At the LDA level, V2CdMnO7 (space group C2, monoclinic) (remark: not the ground state) shows an average distance from Mn to its 6 nearest neighbors of 2.030 angstrom and an average distance from Cd to its 6 nearest neighbors of 2.260 angstrom.
At the r²SCAN level, MnVAlB2 (space group C2/m) shows an average distance from Mn to its 6 nearest neighbors of 2.171 angstrom and an average distance from V to its 6 nearest neighbors of 2.183 angstrom.
At the rev-vdW-DF2 level, IrMnBr6 (space group C2/c, monoclinic) shows an average distance from Mn to its 6 nearest neighbors of 2.556 angstrom.
According to PBE, Ir2Mn2LaAs12 (space group C2/m, monoclinic) has an average distance from Mn to its 6 nearest neighbors of 2.383 angstrom.
At the PBEsol level, In2VMn3B4 (space group Cm, monoclinic) shows an average distance from Mn to its 6 nearest neighbors of 2.145 angstrom and an average distance from V to its 6 nearest neighbors of 2.184 angstrom.